Calculated properties

TiCF7 (P2_1/c) / r2SCAN+U+rVV10 / density: 2.94 g/cm³ / energy above competing phases: 33 meV/atom
ZrMnFe (Amm2), double counting: fixed, kelvin: 600 / PBEsol+DMFT at 600 K with a fixed double counting / magnetic ions' share of the states at the poorer edge of the gap by DMFT, taken as 0 if there is no gap or a wide band sets it: 0.00 %
VAg2As2 (C2/m) / r2SCAN+rVV10 (remark: the magnetic order is undecided) / largest atomic moment: 0.32 μB / magnetisation: 0.01 T / size of the spin polarisation at Fermi level: 14 % / lead of parallel spins over the best other order: 0.0 meV per magnetic atom
Cs3Sb2Br9 (P-3m1) / G0W0 with the Wannier-Mott model (from r2SCAN) / energy of the lowest direct exciton by G0W0 and the Bethe-Salpeter equation: 3.00 eV
NbV2O6 (Pca2_1) / r2SCAN+U / density: 5.08 g/cm³ / energy above competing phases: 7 meV/atom
BaIr2O5 (Cmcm) / r²SCAN / net magnetic moment: 0.0 μB/atom
Th2HfTaSb2 (P-4m2) / r²SCAN / formation energy: -0.6 eV/atom
spinel MgSc2Se4 / diffusion Monte Carlo on cohesion (with LDA's fixed nodes) / cohesive energy by diffusion Monte Carlo: 4.58 eV per atom
AuAlWO6 (P1) / r²SCAN / formation energy: -1.9 eV/atom
WSe3 (Immm) / r2SCAN+rVV10 / volume: 31 Å³/atom
Li24Zr6O19(O2)5 (Cm) / HSE / calculated band gap: 4.8 eV
Ni3Mo5Cl24 (P-31m) / r2SCAN+U+rVV10 / volume: 24 Å³/atom
Ba3Fe3O6(AsO4) (P2_13) / r2SCAN+U / volume: 18 Å³/atom
KFe2OF5 (P4/mmm) / r2SCAN+U / density: 3.58 g/cm³ / energy above competing phases: 61 meV/atom
NiW2O6 (P2_1/c) / HSE / largest atomic moment: 1.70 μB / magnetisation: 0.00 T / lead of parallel spins over the best other order: -9 meV per magnetic atom
SiTeO5 (P21) / r2SCAN+rVV10 / volume: 12 Å³/atom
NbFe2Rh3 (P-3m1) / r²SCAN / formation energy: -0.3 eV/atom
LiBiS2 (Pnnm) / r2SCAN+rVV10 / density: 5.38 g/cm³ / cohesive energy: 3.38 eV/atom
Sc3BSe6 (P1) / r2SCAN+rVV10 / net magnetic moment: 0.0 μB/atom
CaY2O4 (I-42d) / derived from the RPA on formation and cohesion (on r2SCAN's orbitals) / formation energy per O atom by the RPA: -6.33 eV
Na2Cd3S6 (C2) / HSE / calculated least direct gap: 1.66 eV / calculated band gap with spin-orbit coupling: 1.66 eV
Tl3FeI5 (P2_1/m) / r2SCAN+U+rVV10 / energy above competing phases: 45 meV/atom
Ti2GeO5 (P21/c) / r2SCAN+U / density: 4.35 g/cm³ / energy above competing phases: 36 meV/atom
Nb2V4InSn(1 1 2) slab (P4/mmm) / GGA-PBEsol / work function: 4.6 eV